With ωB97X-D3(BJ), we obtain for gaseous Pt(CO)2(SMe2)⁻ (doublet, anion of: dicarbonyl(dimethyl sulfide)platinum) a Hirshfeld spin population on the dimethyl sulfide ligand of 0.14.